Computed values

Compound, Symmetry, Functional, Computed smallest direct gap [eV]
tetragonal MgBeSn2As4, #82, r²SCAN+rVV10, 0.92
monoclinic ordered Mg0.75Zn0.25O, #8, HSE06, 4.32